Calculated properties

MACE-MPA-0+D3(BJ) (machine-learned potential) gives a 2D sheet of monoclinic HfPtS<sub>4</sub> [P2/m] (2 layers) a cleaving energy of 0.55 J/m².